DFT results

near-interfacial F_i defect in an a-HfO2/a-InGaZn4O7 stack, 4.6 Å inside a-HfO2 from interface 1, Hf coordination number 2 (q = +1) and 3 (q = -1)
functional: HSE06
remark: one site in one model; a metastable level; includes a wider rearrangement of the stack; involves a charge at which the stack's own anions bond to each other; its depth differs with its charge; this method missed its lab check
transition level above valence band of amorphous InGaZn4O7 (+1/0): 1.63 eV
transition level below conduction band of amorphous InGaZn4O7 (+1/0): 0.84 eV
transition level above valence band of amorphous HfO2 (+1/0): 1.47 eV
transition level below conduction band of amorphous HfO2 (+1/0): 4.08 eV

N_O with added H near the a-Al2O3/a-InGaZn4O7 interface, 0.3 angstroms inside the Al2O3 (amorphous) from interface 1
functional: TASK
remark: one site in one model; one charge is only metastable; the glass itself may hold the carrier; the same calculation in HSE06 missed its lab check
transition level above valence band of amorphous InGaZn4O7 (+2/+1): -0.20 eV